| formula | space group | case | theory | result | experiment |
|---|---|---|---|---|---|
| KMo2TcTe3 | Pm, No. 6 | - | r2SCAN+rVV10 | D_calc 6.50 g/cm^3; cohesive energy 4.38 eV per atom; N(EF) 0.395 per eV per atom | - |
| Ni2P | Fm-3m | - | r2SCAN meta-GGA | D_calc 7.00 g/cm^3; E_hull (compound itself excluded from the hull) -33 meV/atom; cohesive energy 4.75 eV per atom; N(EF) 0.76 per eV per atom | Ni2P (hexagonal, P-62m): density 7.33 g/cm³ |
| PrAgCl4 | P3, No. 143 | - | r2SCAN+rVV10 | D_calc 4.74 g/cm^3; E_hull (compound itself excluded from the hull) 18 meV/atom | - |
| Ca3PN | R-3c | - | r2SCAN meta-GGA | D_calc 2.64 g/cm^3; E_hull (compound itself excluded from the hull) 11 meV/atom; cohesive energy 4.12 eV per atom | - |
| Li7In | Fm-3m, No. 225 | - | r2SCAN meta-GGA | D_calc 1.77 g/cm^3; E_hull (compound itself excluded from the hull) 24 meV/atom; cohesive energy 1.82 eV per atom; N(EF) 0.45 per eV per atom | - |
| Y3AlC3 | Pmma, No. 51 | - | r2SCAN+rVV10 | D_calc 4.39 g/cm^3; E_hull (compound itself excluded from the hull) -10 meV/atom; cohesive energy 6.23 eV per atom; N(EF) 0.29 per eV per atom | - |
| Zr2NBr2 | P-3m1, No. 164 | - | rev-vdW-DF2 | D_calc 6.05 g/cm^3; E_hull (compound itself excluded from the hull) 4 meV/atom; N(EF) 0.28 per eV per atom | - |
| Tl5O2Br | P21/m | no spin | r2SCAN+rVV10 | D_calc 9.30 g/cm^3; cohesive energy 3.08 eV per atom | - |